{"compound": "RuIrO4", "space_group": "No. 65", "system": "neutral oxygen vacancy (next to 2 Ir and 1 Ru), 24-atom cell, from the pure elements", "method": "DFT (PBEsol)", "ΔEf [eV]": 3.67}
{"compound": "ZrPt6Zn5", "space_group": "C2/m", "system": "neutral Pt vacancy (next to 4 Pt, 7 Zn and 1 Zr), 36-atom cell, from the pure elements", "method": "r2SCAN+SOC", "remark": "doubtful: it includes the strain energy of another functional's geometry", "ΔEf [eV]": 1.73}
{"compound": "CrNi3", "space_group": "No. 194", "system": "neutral chromium vacancy, 24-atom cell, Ni-rich", "method": "hybrid DFT (HSE06)", "remark": "doubtful: it includes the strain energy of another functional's geometry", "ΔEf [eV]": 1.42}
{"compound": "LaAuS2", "space_group": "No. 7", "system": "neutral sulfur vacancy (next to 2 Au), 32-atom cell, from the pure elements", "method": "PET-MAD-S 1.6 (machine-learned potential)", "ΔEf [eV]": 2.55}
{"compound": "MgCd2ZnTe4", "space_group": "No. 25", "system": "neutral zinc vacancy, 32-atom cell, from the pure elements", "method": "r2SCAN+rVV10", "ΔEf [eV]": 2.90}
{"compound": "nickel digermanide (NiGe2)", "space_group": "No. 225", "system": "neutral interstitial carbon atom, 24-atom cell, Ni-rich", "method": "AM05", "remark": "doubtful: it includes the strain energy of another functional's geometry", "ΔEf [eV]": 4.11}
{"compound": "Fe14AlSi", "space_group": "No. 123", "system": "neutral iron vacancy (site 4 of 5), 32-atom cell, from the pure elements", "method": "BEEF-vdW", "remark": "doubtful: it includes the strain energy of another functional's geometry", "ΔEf [eV]": 2.15}
{"compound": "ScPdAg", "space_group": "No. 63", "system": "neutral silver-on-palladium antisite defect, 36-atom cell, from the pure elements", "method": "MS-B86bl", "remark": "doubtful: it includes the strain energy of another functional's geometry", "ΔEf [eV]": 1.16}
{"compound": "CoPtNiSi3", "space_group": "No. 160", "system": "neutral silicon vacancy (next to 1 Co, 3 Ni, 3 Pt and 3 Si), 24-atom cell, from the pure elements", "method": "mBEEF", "remark": "doubtful: it includes the strain energy of another functional's geometry", "ΔEf [eV]": 2.17}
{"compound": "Hf3Co2Ni2Si5", "space_group": "No. 25", "system": "neutral interstitial hydrogen atom, 24-atom cell, from the pure elements", "method": "DFT (r2SCAN)", "ΔEf [eV]": 0.19}
{"compound": "Cu11Sb3", "space_group": "No. 6", "system": "neutral copper-on-antimony antisite defect (site 1 of 3), 28-atom cell, Cu-rich", "method": "MACE-MPA-0 (machine-learned potential)", "ΔEf [eV]": 0.15}
{"compound": "La12AgAl3", "space_group": "No. 123", "system": "neutral lanthanum vacancy (site 4 of 5), 32-atom cell, from the pure elements", "method": "DFT (r2SCAN)", "remark": "doubtful: the cell's symmetry or starting geometry may have kept it from a lower structure", "ΔEf [eV]": 0.66}
{"compound": "CaYIr4", "space_group": "No. 216", "system": "neutral interstitial hydrogen atom, 24-atom cell, from the pure elements", "method": "DFT-LDA", "remark": "doubtful: it includes the strain energy of another functional's geometry", "ΔEf [eV]": -0.33}
{"compound": "Cs2BrClF2", "space_group": "No. 107", "system": "neutral cesium vacancy (site 1 of 2), 30-atom cell, from the pure elements", "method": "hybrid DFT (HSE06)", "remark": "doubtful: it includes the strain energy of another functional's geometry", "ΔEf [eV]": 5.82}
{"compound": "CdHg3S2Te2", "space_group": "No. 160", "system": "neutral mercury-on-cadmium antisite defect, 32-atom cell, from the pure elements", "method": "SG4", "ΔEf [eV]": 0.44}
{"compound": "Ge3Si7C2", "space_group": "No. 156", "system": "neutral carbon self-interstitial, 36-atom cell, from the pure elements", "method": "r2SCAN+D3(BJ)", "remark": "doubtful: the cells may differ in a second way, such as a distortion that only some of them made, so their differences needn't come from the stated change", "ΔEf [eV]": 1.32}
{"compound": "WPt6In", "space_group": "No. 123", "system": "neutral tungsten-on-indium antisite defect, 32-atom cell, from the pure elements", "method": "hybrid DFT (HSE06)", "remark": "doubtful: it includes the strain energy of another functional's geometry", "ΔEf [eV]": 2.97}
{"compound": "K2NiPbN6O12", "space_group": "No. 202", "system": "neutral potassium vacancy, 44-atom cell, from the pure elements", "method": "vdW-DF-cx", "remark": "doubtful: it includes the strain energy of another functional's geometry", "ΔEf [eV]": 3.97}
{"compound": "Ta3WMo2N4", "space_group": "No. 99", "system": "neutral tungsten-on-molybdenum antisite defect (14-fold site), 40-atom cell, from the pure elements", "method": "DFT (r2SCAN)", "remark": "doubtful", "ΔEf [eV]": 0.37}
{"compound": "In6ReO12", "space_group": "No. 148", "system": "neutral interstitial hydrogen atom, 38-atom cell, from the pure elements", "method": "DFT (PBEsol)", "ΔEf [eV]": 0.05}
{"compound": "Zn4S2SeTe", "space_group": "No. 82", "system": "neutral interstitial lithium atom, 32-atom cell, from the pure elements", "method": "r2SCAN+SOC", "remark": "doubtful: it includes the strain energy of another functional's geometry", "ΔEf [eV]": 0.99}
{"compound": "ScPtNiSn", "space_group": "F-43m", "system": "neutral Sn-on-Pt antisite, 32-atom cell, from the pure elements", "method": "MACE-MPA-0 (machine-learned potential)", "ΔEf [eV]": 2.68}
{"compound": "LiSrBi", "space_group": "No. 62", "system": "neutral bismuth vacancy, 24-atom cell, from the pure elements", "method": "TPSS", "remark": "doubtful: it includes the strain energy of another functional's geometry", "ΔEf [eV]": 3.65}
{"compound": "NbPtCu", "space_group": "P-6m2", "system": "neutral Cu vacancy, 36-atom cell, from the pure elements", "method": "hybrid DFT (HSE06)", "remark": "doubtful: it includes the strain energy of another functional's geometry", "ΔEf [eV]": 1.22}
{"compound": "CuSnBi", "space_group": "No. 216", "system": "neutral bismuth-on-tin antisite defect, 24-atom cell, from the pure elements", "method": "PBEsol+SOC", "remark": "doubtful: it includes the strain energy of another functional's geometry", "ΔEf [eV]": 0.30}
{"compound": "LaScTl2Se4", "space_group": "No. 10", "system": "neutral selenium vacancy (next to 1 La, 2 Sc and 3 Tl), 32-atom cell, from the pure elements", "method": "DFT-LDA", "remark": "doubtful: it includes the strain energy of another functional's geometry", "ΔEf [eV]": 3.36}
{"compound": "Zn6S5Se", "space_group": "No. 6", "system": "neutral sulfur vacancy (site 4 of 5), 24-atom cell, from the pure elements", "method": "DFT (r2SCAN)", "ΔEf [eV]": 4.20}
{"compound": "Y6CSe5", "space_group": "C2/m", "system": "neutral Se interstitial, 36-atom cell, from the pure elements", "method": "hybrid DFT (HSE06)", "remark": "doubtful: it includes the strain energy of another functional's geometry", "ΔEf [eV]": 1.04}
{"compound": "Ru2CoNi3Al6", "space_group": "P3m1", "system": "neutral Al-on-Ni antisite (site 1 of 3), 36-atom cell, from the pure elements", "method": "DFT (PBEsol)", "ΔEf [eV]": 1.24}
{"compound": "Sc3In3AlN7", "space_group": "No. 160", "system": "neutral scandium-on-indium antisite defect (site 2 of 3), 42-atom cell, from the pure elements", "method": "r2SCAN+SOC", "ΔEf [eV]": -4.64}
{"compound": "RbMgIrCl6", "space_group": "P312", "system": "neutral F interstitial, 27-atom cell, from the pure elements", "method": "DFT (PBEsol)", "ΔEf [eV]": -1.40}
{"compound": "Sc3Co2Zn3", "space_group": "No. 189", "system": "neutral zinc-on-scandium antisite defect, 24-atom cell, from the pure elements", "method": "PET-OMat-S (machine-learned potential)", "ΔEf [eV]": 1.14}